ZnIn2O4 (Fd-3m), on the lattice of ZnGa2O4
functional: DFT-PBEsol
computed minimum direct band gap: 1.995 eV

ordered Ge0.5Si2.5N4 (No. 166), +2.4% isotropic strain within the (0001) plane
functional: DFT-PBE
computed minimum direct band gap: 2.046 eV

CuMg2 (No. 70), +2% [010] uniaxial strain
functional: DFT-PBEsol
mean density of states in a window of roughly ±0.4 eV centred on E_F: 0.346 states/eV per atom
E(ε) − E(0): 1.775 meV atom⁻¹
uniaxial stress (tension positive): 1.695 GPa

ZnCd2S3 (No. 156)
functional: LDA (VWN)
electron effective mass m*: 0.12 m0

zinc monoxide (No. 194)
functional: MACE-MPA-0+D3(BJ) (machine-learned potential)
ΔH_f: -1.29 eV/atom
lab value: ZnO (hexagonal, P63mc): formation enthalpy -350.5 kJ/mol (298 K)

ordered Sn0.5Ge0.5O2 (No. 65), +4.5% [100] uniaxial strain
functional: GW (G0W0@LDA)
computed electronic band gap: 2.49 eV

Cr2NiSe4 (No. 227), +0.75% [001] uniaxial strain
functional: DFT-PBE
remark: doubtful
magnetic moment: 0.63 μB/atom

ZrAl2CaO6 (No. 155)
functional: rSCAN
computed electronic band gap: 4.23 eV

ZnMg2O3 (No. 156), ordered P3m1 structure with 33% unlike-atom pairs
functional: DFT-HSE06
remark: doubtful: it includes the strain energy of another functional's geometry
energy per atom referenced to the P3m1-ordered phase with 17% unlike pairs: -2.304 meV atom⁻¹

GaInBi2O6 (No. 187), at the lattice parameters of Lu2InGaO6
functional: DFT-PBE
⟨d_NN⟩: 2.033 angstrom
mean bond length between the Bi site and its 6 nearest neighbours: 2.306 angstrom

hcp copper (No. 194)
functional: LDA+SOC
computed electronic band gap: 0.00 eV
lab value: Cu (phase not stated): band gap 0 eV (a metal, no gap)

GaMn3Li2O8 (No. 166)
functional: DFT-r2SCAN
cell length a: 5.701 angstrom
c-axis length: 14.35 angstrom
density: 4.644 g cm⁻³
⟨d_NN⟩: 1.923 angstrom
distance from oxygen to the closest atom in its first coordination shell: 1.915 angstrom
maximum distance from O to its first-shell neighbors: 2.012 angstrom